First-principles data

Formula; Space group; Case; Functional; Result; lab value
NaSbTeO₆; #163; -; DFT-HSE06; calculated bandgap 4.41 eV; -
B1 gallium mononitride(210) slab; -; -; DFT-r2SCAN; γ_surf 1.36 J/m²; -
BaIn2P2; P21/m; -; DD-RSH-CAM with spin-orbit coupling; calculated bandgap 0.95 eV; -
Sr₂Sn(102) slab; #62; -; DFT-r2SCAN; γ_surf 0.64 J/m²; -
Mn₄Co₃; #139; -; DFT-r2SCAN; magnetization M 0.00 μB per atom; -
Li₂MnF₅; #15; -; r2SCAN+U; "D_calc 3.24 g/cm^3; energy relative to the most stable decomposition products -1 meV atom⁻¹"; -
Rb2LiVS4; Fddd; -; the RPA on formation and cohesion (on r2SCAN's orbitals); random-phase-approximation (RPA) formation energy -1.32 eV atom⁻¹; -
Ba₂InGaO₅; #74; -; DFT-r2SCAN; magnetization M 0.00 μB per atom; -
FePd₅(151) slab; #65; -; DFT-r2SCAN; electron work function 4.80 eV; -
SrCa₂P₂; #164; -; derived from diffusion Monte Carlo on cohesion (with LDA's fixed nodes) and from the RPA on formation and cohesion (on r2SCAN's orbitals); RPA underestimation of the cohesive energy 0.19 eV atom⁻¹; -
Ca₄AsCl₅; #12; -; DFT-HSE06; calculated min. direct gap 2.63 eV; -
SrNi₄O₈; #166; -; r2SCAN+DMFT at 600 K, paramagnetic; "largest unscreened (instantaneous) local moment along one axis within DMFT 1.84 μ_B; max. long-lived local moment mz (DMFT, PM phase) 1.78 μ_B"; -
Ge₅Te₆; #166; -; DFT-r2SCAN; magnetization M 0.00 μB per atom; -
Fe₃B₂; #127; -; DFT-r2SCAN; "max. atomic moment 2.68 μ_B; μ_0M_s 1.90 T; abs((N_↑ − N_↓)/(N_↑ + N_↓)) at EF 32 %; min(E_non-FM) − EFM 126 meV per magnetic atom"; -
KBi₅S₈; #12; -; DFT-HSE06; magnetization M 0.00 μB per atom; -
CaCrO(PO₄); #15; -; r2SCAN+U; bulk elastic modulus 128 GPa; -
germanium ditelluride(010) slab; #72; -; r2SCAN+rVV10; γ_surf 0.18 J/m²; -
CaTiSiO5; C2/c; -; r2SCAN+rVV10; calculated min. direct gap 3.60 eV; -
Sr₂TeF₂; #164; gap: HSE06, wavelength: 589, thickness: 500; DFT-r2SCAN; calculated Kane energy parameter of the lowest vertical band-to-band transition 0.19 eV; -
Cu4NiSe4; I-42m; -; DFT-r2SCAN; ΔHf -0.19 eV atom⁻¹; -
Rb₂Mg(H₂P₂O₇)₂·2H₂O; #2; -; r2SCAN+rVV10; magnetization M 0.00 μB per atom; -
Fe5SiO8; R3m; -; r2SCAN+U; "max. atomic moment 3.87 μ_B; μ_0M_s 0.96 T; min(E_non-FM) − EFM -129 meV per magnetic atom"; -
RuTaO₄; #65; double counting: following, bands: pbesol, kelvin: 600; PBEsol+DMFT at 600 K, paramagnetic; "DMFT gap in the paramagnetic phase 0.0 eV; max. long-lived local moment mz (DMFT, PM phase) 0.86 μ_B; largest unscreened (instantaneous) local moment along one axis within DMFT 1.38 μ_B"; -
Bi₂NiO₆; #136; -; spin-polarised G0W0 from HSE06; E(lowest unoccupied d) − E_CBM (G₀W₀/HSE06) 4.81 eV; -
PaNiP; #194; -; DFT-r2SCAN; ΔHf -1.17 eV atom⁻¹; -
PtThSe2; P3m1; -; rev-vdW-DF2; magnetization M 0.00 μB per atom; -
Ru₄Ir₅; #139; -; DFT-r2SCAN; mean atomic volume 13.9 Å^3/atom; -
Ag2HgSiSe2S2; C2; -; DFT-r2SCAN; "modulus of rigidity (G) 14 GPa; Young's modulus 39 GPa"; -
rhodium monoboride; #187; -; DFT-r2SCAN; "modulus of rigidity (G) 65.9 GPa; Young's modulus 184 GPa"; -
Bi4O7; P-1; (010) surface; r2SCAN+rVV10; γ_surf 0.77 J/m²; -
sodium magnesium trifluoride; #221; -; r2SCAN+rVV10; "modulus of rigidity (G) 50 GPa; Young's modulus 124 GPa"; NaMgF3 (orthorhombic perovskite): shear modulus 46.7 GPa (298 K, isotropic average)
BaMg₂N₂; #164; -; r2SCAN+rVV10; bulk elastic modulus 94 GPa; -